Calculated properties

## single F-for-O substitution in amorphous-phase InGaZnO4, oxygen position formerly bound to one gallium (1.92 Å) and three zinc atoms (1.94, 1.99, 2.06 Å)
HSE06 (relaxed in HSE06) results
remark: a learned potential made the glass; not checked against measurements; one site in one model
Fermi level, counted upwards from the conduction band minimum, at which the ion takes two electrons and parts into a neutral O vacancy and a distant ion (charge +1): 0.63 eV